## MgCd4S5 in I-4
r²SCAN results
volume: 24.8 Å³ per atom

## Fr2Cs2CuBr3 in Cmmm
PBEsol results
volume: 47.7 Å³ per atom

## In5Al2AsSb6 in R3m
PBEsol results
volume: 32.1 Å³ per atom

## Sb3S2 in I4/mmm
vdW-DF2 results
volume: 29.0 Å³ per atom

## V2In3 in C2/m
SevenNet-l3i5 (machine-learned potential) results
remark: doubtful: it relaxed to a cell whose proportions differ from the given one's by over 8%
volume: 19.4 Å³ per atom

## Rb2NaInF6 in I4/m
PBEsol results
volume: 16.4 Å³ per atom

## CdZnSeTe in I212121, at 8 GPa
PBEsol results
volume: 24.7 Å³ per atom

## ZnSiN2 in R3m, at 15 GPa
rev-vdW-DF2 results
volume: 9.9 Å³ per atom

## B2PSb in I-42d
LDA results
volume: 14.0 Å³ per atom

## In4SnO8 in C2/m, -0.8% uniaxial deformation along [001]
MACE-MPA-0 (machine-learned potential) results
volume: 15.0 Å³ per atom

## TiMo3 in Fm-3m
MS0 results
volume: 15.5 Å³ per atom

## Zr2Ta3Nb3O12 in P1
SevenNet-0 (machine-learned potential) results
volume: 14.4 Å³ per atom

## Hg3S2Te in Imm2
PBEsol results
volume: 28.1 Å³ per atom

## TaNiP in P63/mmc
HSE06 results
volume: 13.1 Å³ per atom

## Gd2AsN in P4/mmm
HSE06 results
volume: 20.8 Å³ per atom

## TaWMoAs3 in R3
r²SCAN results
volume: 16.6 Å³ per atom